Calculated properties

ordered Cd0.8Hg0.2S0.8Te0.2 (Imm2, no. 44) by DFT-r2SCAN => volume 27.4 Å³ per atom
CuAl2-type AgIn2, under uniaxial strain of +0.75% in the [001] direction by HISS => density of states within about 0.2 eV of the Fermi level 0.316 states/eV per atom
Zn2Cd3S3Te2 (R3m) by DFT-r2SCAN (remark: doubtful: the gap is so narrow that the bands may be inverted) => mean electron mass 0.12 electron masses
RbY2TlSe4 (P-6m2, no. 187), biaxially strained by -1% in the (11-20) plane by DFT-r2SCAN => energy relative to the unstrained cell 1.598 meV/atom, mean in-plane stress, positive in tension -0.826 GPa
ordered Mg0.5Hg0.5Te (C2/c, no. 15) by DFT-PBEsol => volume 30.2 Å³ per atom
Mg5PbSSe5 (R3) by vdW-DF3-opt2 (remark: doubtful: it includes the strain energy of another functional's geometry) => energy of formation -1.14 eV per atom
Sr2BiNbO6 (C2/m) by DFT-r2SCAN => bulk modulus 137 GPa
calcium orthostannate (Ca2SnO4) (Pbam, no. 55), biaxially strained by +3% in the (100) plane by sX-LDA => calculated band gap 3.91 eV [measured: unstrained Ca2SnO4 (Pbam): band gap 5.05 eV]